Task: estimate the HSE06 result for an arsenic-vacancy complex in silicon (charge 0, spin 1/2, about Cs symmetry, nucleus: Si with 4 Si at 2.36 Å, 5.92 Å from the atom with the most spin, mean of 2 alike).
Answer: N↑ − N↓ in the atom's Voronoi cell 0.015 electrons, atomic s spin population ρ_s (PAW sphere) 0.001 electrons and l = 1 component of the spin population in the atom's PAW sphere 0.005 electrons

Task: estimate the DD-PBE0 on HSE06 geometries result for a complex of a vacancy on the carbon sublattice and a substitutional phosphorus impurity at the silicon site in 4H-silicon carbide (4H polytype, charge +2, spin 1/2, on the quasi-cubic site of C and the quasi-cubic site of Si, about C3v symmetry, nucleus: P with 3 C at 1.81 Å, part of the defect and with the most spin).
Answer: N↑ − N↓ in the atom's Voronoi cell 0.343 electrons